Computed values

Crystal; Space group; Functional; Result; measured
ordered Cd0.5Zn0.5Se0.875Te0.125; Pmm2, No. 25; DFT (r2SCAN); conduction-band effective mass 0.11 mₑ; -
Hg3Zn2Te5; R3m; PET-MAD-S 1.6 (machine-learned potential); bulk modulus B0 42 GPa; -
Cu6GdLaCa; P6/mmm, No. 191; PBEsol+U; "near-Fermi-level density of states (DOS, window half-width ≈ 0.4 eV) 0.589 states/eV per atom; spin polarization near the Fermi level 4.93 %; largest local magnetic moment (spin contribution) 7.196 μ_B"; -
MoMgO4; P4/nbm, No. 125; DFT (r2SCAN); formation energy per atom -2.43 eV atom⁻¹; MoMgO4 (C2/m): formation enthalpy = -1400.8 kJ/mol (298 K)